[HSE06] orthorhombic IrSi, +4.5% uniaxial strain along [010], other dimensions held: calculated energy gap = 0.00 eV
[rMS-RPBEl] Hf₂Mg₂C (R3̄m, rhombohedral), on the lattice of Hf2In2C: D(E) averaged from about 0.2 eV below to about 0.2 eV above EF = 0.414 states/eV per atom
[GLLB-SC] Cd6S2Se3Te (Pm), -1.6% uniaxial strain along [001]: CBM effective mass = 0.11 m_0
[HSE06] A15 V₃Sn (Pm3̄n, cubic), -2.4% uniaxial strain along [111]: calculated energy gap = 0.00 eV; vs experiment: unstrained V3Sn (A15, Pm-3n): band gap 0 eV (a metal, no gap)
[WC] Ti₄MoAl₃ (P4/mmm, tetragonal): D(E) averaged from about 0.2 eV below to about 0.2 eV above EF = 0.789 states/eV per atom
[LDA] Ge₂H₆Zn (P2₁/c, monoclinic): CBM effective mass = 0.40 m_0
[HSE06] CSi₅ (R32, rhombohedral), +1% biaxial strain in the (0001) plane: calculated energy gap = 0.76 eV
[r2SCAN] WCo2Al3 (P4/mmm): D_calc = 8.432 g/cc, mean nearest-neighbour (NN) spacing = 2.486 angstrom, cell parameter a = 2.770 angstrom, average nearest-neighbor distance at the 12-coordinate W site = 2.797 angstrom
[HSE12s] Sr₂UMgO₆ (Fm3̄m, cubic): calculated smallest valence-to-conduction band gap at the same k-point = 4.637 eV
[GW (G₀W₀@PBEsol)] C11b Cr₂Al (I4/mmm, tetragonal), at 6 GPa: D(E) averaged from about 0.2 eV below to about 0.2 eV above EF = 0.825 states/eV per atom, Fermi-surface average of vF = 2.749 10⁵ m/s
[HSE06+BSE] Ba₂YAgO₄ (P4/mmm, tetragonal): ground-state direct-exciton binding energy = 0.713 eV, photon energy of the first optically allowed exciton resonance = 2.776 eV, refractive index n at 589 nm with electron-hole interaction = 2.225
[r2SCAN] GaVO4 (Cmcm), +1.5% uniaxial strain along [100]: average volume per atom = 11.6 Å³ per atom